Simulation summary

Calculations on La6Ge2BiSe3 (No. 12) with r2SCAN+rVV10 yield a cell volume per atom of 30.6 Å³ per atom.

With r²SCAN, we obtain for Ca2IrCu3Ga4 (P-4m2) a cell volume per atom of 17.4 Å³ per atom.

Calculations on Fe5Pt4Au (No. 123) with r²SCAN yield a cell volume per atom of 14.1 Å³ per atom.

Calculations on PdCu6Zn (No. 187) with r²SCAN yield a cell volume per atom of 12.2 Å³ per atom.